Simulation summary

Compound & Space group & System & Theory & Mean radial shift ⟨Δr⟩ of the defect's first neighbours (negative if inward) [Å] & Maximum change in position of a host atom [Å] \\
\hline
HfZr$_{2}$TaSe$_{8}$ & P2/m & neutral vacancy on the zirconium sublattice ($\mathrm{V_{Zr}}$) (site 1 of 2), 24-atom supercell & r2SCAN+D3(BJ) & -0.010 & 0.211 \\
CaCo$_{2}$SiGe & I4mm & neutral vacancy on the germanium sublattice ($\mathrm{V_{Ge}}$), 25-atom supercell & r2SCAN meta-GGA & -0.033 & 0.138 \\
In$_{3}$Ga$_{4}$Sb$_{7}$ & P1 & neutral vacancy on the antimony sublattice ($\mathrm{V_{Sb}}$) (site 7 of 7), 28-atom supercell & DFT (PBEsol) & -0.269 & 1.306 \\
ScCuZrSe$_{4}$ & Imma & neutral vacancy on the selenium sublattice ($\mathrm{V_{Se}}$) (next to 1 Cu, 2 Sc and 1 Zr), 28-atom supercell & r2SCAN meta-GGA & 0.428 & 0.747 \\
ScFe$_{2}$Al$_{4}$ & I4/mmm & neutral vacancy on the scandium sublattice ($\mathrm{V_{Sc}}$), 28-atom supercell & r2SCAN meta-GGA & -0.372 & 0.372 \\
zinc metatitanate (ZnTiO$_{3}$) & P$\bar{1}$ & neutral vacancy on the oxygen sublattice ($\mathrm{V_{O}}$) (4-fold site), 30-atom supercell & HSE06 hybrid DFT & -0.139 & 0.695 \\
Y$_{5}$Ir$_{4}$In & P4/mmm & neutral vacancy on the iridium sublattice ($\mathrm{V_{Ir}}$) (13-fold site), 40-atom supercell & r2SCAN meta-GGA & 0.002 & 0.091 \\
Pb7S2Se5 & C2/m & neutral Se vacancy (site 1 of 3), 42-atom cell & r2SCAN meta-GGA & -0.113 & 0.153 \\